DFT results

Within ωB97M-V//ωB97X-D3(BJ), the gas-phase ion-pair formation e⁻ + V(NtBu)Br3 → V(NtBu)Br2⁺ + Br⁻ + e⁻ (remark: not checked against measurements) is found to have a thermochemical onset at 0 K of 7.91 eV.